Simulation summary

formula	space group	method	remark	hole conductivity effective mass (directional harmonic mean) [m₀]
Ag3LiGe2O6	P2_1, monoclinic	r2SCAN+D3(BJ)	doubtful	2.369